Calculated properties

bare TiN(100) versus amorphous SiO2 with 4.1 OH per nm², initial uptake of (1-ethyl-1,4-cyclohexadiene)(ethylbenzene)ruthenium after the inhibitor butanal (100 Pa; a full layer wherever it stays), precursor at 10 Pa by transition-state theory on r2SCAN+rVV10 (no better than guessing on published processes) (remark: this method missed its lab check on sticking probabilities; first steps on ideal surfaces, not a film's selectivity; one patch of a glass that a learned potential made; the limits are for a further step that takes 1 s or no time; the reference surface relaxed to a lower form; the slab has a lower form; this approach missed its lab check on selectivity; uptake on SiO2 is rough; uptake on TiN(100) may be too low) → lower limit of log10 of the uptake rate on TiN(100) over that on SiO₂ at 150 °C -59.3, lower limit of log10 of the uptake rate on TiN(100) over that on SiO₂ at 250 °C -48.7, lower limit of log10 of the uptake rate on TiN(100) over that on SiO₂ at 350 °C -41.0, upper limit of log10 of the uptake rate on TiN(100) over that on SiO₂ at 150 °C -54.9, upper limit of log10 of the uptake rate on TiN(100) over that on SiO₂ at 250 °C -41.5, upper limit of log10 of the uptake rate on TiN(100) over that on SiO₂ at 350 °C -33.4